r2SCAN+D3(BJ) gives Na3LiCl2I2 (space group C2) (remark: doubtful: it includes the strain energy of another functional's geometry) a ΔH_mix relative to Li2ClI (I-42d) and Na2ClI (I-42d) of -0.866 meV/atom.